First-principles data

r²SCAN with spin–orbit coupling run on monoclinic Ba2Ag2HfSe5 (barium silver hafnium selenide) in #12, negative charge carriers (e⁻) (remark: The undoped crystal's own electrons and holes change the coefficient by 10 μV/K or more up to 10¹⁸ per cm³ at 600 K and up to 10¹⁹ at 900 K, and the second set's often at heavier doping and lower temperature too. Those values hang on the gap, and on giving electrons and holes the same relaxation time. r2SCAN usually makes a gap too narrow. HSE06 gives these bands a gap of 0.85 eV) finished: Seebeck coefficient at 900 K (doping 1e+18 per cm³) = -100 μV/K, Seebeck coefficient at 900 K (doping 1e+19 per cm³) = -287 μV/K, Seebeck coefficient at 900 K (doping 1e+20 per cm³) = -206 μV/K, Seebeck coefficient at 900 K (doping 1e+21 per cm³) = -46 μV/K